Computed values

| crystal | symmetry | method | formation energy from the elements [eV/atom] |
|---|---|---|---|
| In₂Ni | I4/mcm, no. 140 | r2SCAN | -0.1 |
| SrCu2Sb2 | P-3m1 | PBEsol | -0.3 |
| Al₄OsNi₃ | Im-3m, no. 229 | vdW-DF-C09 | -0.6 |
| NiW₂B₂ | Immm, no. 71 | PBEsol | -0.5 |